Simulation summary

[hybrid DFT (HSE06)] monoclinic SrSnGeO₅ (C2/c): ε_∞ = 3.32, index of refraction (n) = 1.82, Δn = 0.051, sub-gap reflectivity R = 0.085, electronic polarizability volume = 11.3 Å³ per formula unit
[HSE06+SOC] monoclinic Sn₂SeS₃ (Cm): S_undoped(900 K) = -500 μV/K
[DFT (r2SCAN)] orthorhombic Na₄VO₄(OH) (Pnma): average Na vibrational frequency ω_av = 189 cm^-1, average V vibrational frequency ω_av = 421 cm^-1, average O vibrational frequency ω_av = 389 cm^-1, average H vibrational frequency ω_av = 1596 cm^-1
[DFT (r2SCAN)] SrSnTeO6 (P312): 298 K rms displacement ⟨u_c²⟩^(1/2) of oxygen atoms = 0.095 Å, 298 K rms displacement ⟨u_⊥c²⟩^(1/2) of oxygen atoms = 0.087 Å
[DFT (r2SCAN)] monoclinic GeSiON₂ (P2₁) (remark: signs depend on the cell's orientation): r63 = 0.11 pm/V, r41 = 0.06 pm/V
[DFT (r2SCAN)] Ho4PdGa12 (Im-3m): Drude plasma energy = 3.6 eV, Fermi-surface rms of the electron group velocity = 0.66 ×10⁶ m/s, logarithmic moment ω_ln of the Eliashberg function = 13 meV, Allen–Dynes root-mean-square phonon frequency ω_2 = 16 meV, EPC constant λ × second moment of the phonon energy ⟨ω²⟩ = 76 meV², phonon energy at 50% of the integrated e-ph coupling strength λ = 14 meV
[r²SCAN+rVV10] Ba4SiP4 (P-43n), at 600 K: ω at 50% κ_ph accumulation = 29 cm^-1, ω at 90% κ_ph accumulation = 47 cm^-1
[r²SCAN and HSE06] tetragonal SrMnPF (P4/nmm): largest ω_LO among the polar modes = 386 cm^-1
[r²SCAN+rVV10 and r²SCAN] TlNb2PS10 (Pc): maximum thickness-shear-mode (TSM) coupling coefficient k² = 1.8 %, highest e_31,f under substrate clamping = 0.23 C m⁻², largest energy harvesting figure of merit e_31,f²/ε = 0.53 GPa
[r²SCAN+U] triclinic ZnV₃O₇ (P1̄): rms vibrational amplitude of zinc along a single axis at T = 0 K = 0.044 Å, rms vibrational amplitude of vanadium along a single axis at T = 0 K = 0.044 Å, rms vibrational amplitude of oxygen along a single axis at T = 0 K = 0.054 Å
[r²SCAN+SOC] rhombohedral AgAsO₃ (R3̄) (remark: The undoped crystal's own electrons and holes change the coefficient by 10 μV/K or more up to 10¹⁹ per cm³ at 900 K, and the second set's often at heavier doping and lower temperature too. Those values hang on the gap, and on giving electrons and holes the same relaxation time. r2SCAN usually makes a gap too narrow. HSE06 gives these bands a gap of 2.17 eV): undoped electrical conductivity over relaxation time along the a axis at 600 K = 0.00092 ×10¹⁸ per Ω m s, undoped electrical conductivity over relaxation time along the a axis at 900 K = 0.038 ×10¹⁸ per Ω m s, intrinsic σ/τ along c at 600 K = 0.0011 ×10¹⁸ per Ω m s, intrinsic σ/τ along c at 900 K = 0.044 ×10¹⁸ per Ω m s
[HSE06+SOC] orthorhombic Cs₂Se₃ (Cmc2₁): thermopower of the undoped material at 900 K assuming DOS-proportional scattering = -927 μV/K
[r²SCAN+SOC] monoclinic Ga₂Se₂S (Cc), conduction-band electrons: Seebeck coefficient S at room temperature and doping concentration 1e+18 cm⁻³ = -305 μV/K, Seebeck coefficient S at room temperature and doping concentration 1e+19 cm⁻³ = -130 μV/K, Seebeck coefficient S at room temperature and doping concentration 1e+20 cm⁻³ = -36 μV/K
[DFT (r2SCAN)] Sr2Mg2P3 (C2/m): conduction-band Fröhlich electron–phonon coupling constant = 1.09, electron polaron binding energy E_p = 38 meV, m*_pol (electron) = 0.75 m0, hole polaron coupling constant (Froehlich alpha) = 1.21, E_b (hole polaron) = 42 meV, effective mass of the hole polaron = 0.86 m0
[DFT (r2SCAN)] cubic ThPb₃ (Pm3̄m): F_vib including zero-point energy at 50 K = 9 meV atom⁻¹, F_vib including zero-point energy at 100 K = -3 meV atom⁻¹, F_vib including zero-point energy at 200 K = -43 meV atom⁻¹, F_vib including zero-point energy at 298 K = -95 meV atom⁻¹, F_vib including zero-point energy at 600 K = -301 meV atom⁻¹, F_vib including zero-point energy at 1000 K = -634 meV atom⁻¹
[r²SCAN+U] SrFe2(P2O7)2 (P-1), at 300 K: median heat-carrier MFP = 8.2 nm, median group velocity of heat-carrying phonons = 2.8 km/s, median τ of heat-carrying phonons = 3.0 ps
[DFT (r2SCAN)] rhombohedral LaRh(BO₃)₂ (R3̄): maximum phonon frequency = 1341 cm^-1, highest long-wavelength LO phonon frequency ω_LO = 1341 cm^-1, DOS-weighted average phonon frequency ω_av = 517 cm^-1, Debye temperature from the first moment of the phonon density of states = 992 K, largest gap in the vibrational density of states (VDOS) = 258 cm^-1, E_ZPE = 96.2 meV atom⁻¹
[r²SCAN+SOC] orthorhombic MgScRhO₄ (Imma): thermopower of the undoped material at 900 K assuming DOS-proportional scattering = -671 μV/K
[r²SCAN+rVV10] tetragonal RbInS₂ (I4/mcm) (remark: without LO-TO splitting): highest optical phonon frequency at Γ = 340 cm^-1
[r²SCAN+SOC] rhombohedral K₂Pt(IO₃)₆ (R3̄), conduction-band electrons (remark: The electrons are so heavy that they may hop rather than move in bands, which the calculation assumes): Seebeck coefficient S at T = 900 K and doping concentration 1e+18 cm⁻³ = -829 μV/K, Seebeck coefficient S at T = 900 K and doping concentration 1e+19 cm⁻³ = -631 μV/K, Seebeck coefficient S at T = 900 K and doping concentration 1e+20 cm⁻³ = -433 μV/K, Seebeck coefficient S at T = 900 K and doping concentration 1e+21 cm⁻³ = -235 μV/K
[DFT (r2SCAN)] KCuPO4 (Cmce): rms vibrational amplitude of potassium along a single axis at T = 298 K = 0.139 Å, rms vibrational amplitude of copper along a single axis at T = 298 K = 0.099 Å, rms vibrational amplitude of phosphorus along a single axis at T = 298 K = 0.094 Å, rms vibrational amplitude of oxygen along a single axis at T = 298 K = 0.121 Å
[r²SCAN+rVV10] α-MnTe (P6₃/mmc), at 300 kelvin: third-order force as a percentage of the second-order force for classical thermal displacements = 23, four-phonon scattering as a percentage of all scattering of heat-carrying phonons = 14, percentage of lattice thermal conductivity from wave-like tunnelling = 8
[r²SCAN+SOC] orthorhombic SrCaMgAsP (Cmc2₁), conduction-band electrons: Seebeck coefficient S at room temperature and doping concentration 1e+18 cm⁻³ = -403 μV/K, Seebeck coefficient S at room temperature and doping concentration 1e+19 cm⁻³ = -213 μV/K, Seebeck coefficient S at room temperature and doping concentration 1e+20 cm⁻³ = -69 μV/K, Seebeck coefficient S at room temperature and doping concentration 1e+21 cm⁻³ = -31 μV/K
[r²SCAN+SOC] monoclinic Ba₂AlTe₄ (P2₁/m) (remark: The undoped crystal's own electrons and holes change the coefficient by 10 μV/K or more up to 10²⁰ per cm³ at 300 K, up to 10²¹ at 600 K and up to 10²¹ at 900 K, and the second set's often at heavier doping and lower temperature too. Those values, of which some even have their sign reversed, hang on the overlap, and on giving electrons and holes the same relaxation time. r2SCAN can close a real gap. HSE06 gives these bands no gap): thermopower of the undoped material at room temperature assuming DOS-proportional scattering = 0 μV/K, thermopower of the undoped material at 600 K assuming DOS-proportional scattering = 0 μV/K, thermopower of the undoped material at 900 K assuming DOS-proportional scattering = -1 μV/K
[HSE06+SOC] Bi2Mg4O9 (P-3c1), electrons: Seebeck coefficient S at T = 600 K and doping concentration 1e+18 cm⁻³ = -453 μV/K, Seebeck coefficient S at T = 600 K and doping concentration 1e+19 cm⁻³ = -260 μV/K, Seebeck coefficient S at T = 600 K and doping concentration 1e+20 cm⁻³ = -100 μV/K
[DFT (r2SCAN)] triclinic Ba₂ZnB₆O₁₂ (P1̄): rms displacement of Ba along the a axis at 298 K = 0.093 Å, rms displacement u_rms of Ba along [010] at T = 298 K = 0.094 Å, 298 K rms displacement ⟨u_c²⟩^(1/2) of barium atoms = 0.117 Å, rms displacement of Zn along the a axis at 298 K = 0.091 Å, rms displacement u_rms of Zn along [010] at T = 298 K = 0.089 Å, 298 K rms displacement ⟨u_c²⟩^(1/2) of zinc atoms = 0.125 Å
[DFT (r2SCAN)] monoclinic Ca₅SeS₄ (C2/m): average Ca vibrational frequency ω_av = 184 cm^-1, average Se vibrational frequency ω_av = 137 cm^-1, average S vibrational frequency ω_av = 212 cm^-1
[r²SCAN+rVV10] rhombohedral BiInTe₂ (R3m), at 300 kelvin: cutoff frequency for 50% of the phonon heat transport in 100 nm grains = 33 cm^-1, cutoff frequency for 90% of the phonon heat transport in 100 nm grains = 92 cm^-1
[r²SCAN+rVV10] GaSiSe (R-3m): formation energy per atom = -0.4 eV/atom
[r²SCAN+rVV10] 2H-GaS: F_vib including zero-point energy at 50 K = 41 meV atom⁻¹, F_vib including zero-point energy at 100 K = 38 meV atom⁻¹, F_vib including zero-point energy at 200 K = 23 meV atom⁻¹, F_vib including zero-point energy at 298 K = -2 meV atom⁻¹, F_vib including zero-point energy at 600 K = -118 meV atom⁻¹, F_vib including zero-point energy at 1000 K = -332 meV atom⁻¹
[r²SCAN+U] cubic Cs₂KMoF₆ (Fm3̄m): F_vib including zero-point energy at 50 K = 34 meV atom⁻¹, F_vib including zero-point energy at 100 K = 29 meV atom⁻¹, F_vib including zero-point energy at 200 K = 6 meV atom⁻¹, F_vib including zero-point energy at 298 K = -26 meV atom⁻¹, F_vib including zero-point energy at 600 K = -168 meV atom⁻¹, F_vib including zero-point energy at 1000 K = -414 meV atom⁻¹
[DFT (r2SCAN)] Ca5MgS6 (C2/m): rms vibrational amplitude of calcium along a single axis at T = 0 K = 0.050 Å, rms vibrational amplitude of magnesium along a single axis at T = 0 K = 0.066 Å, rms vibrational amplitude of sulfur along a single axis at T = 0 K = 0.052 Å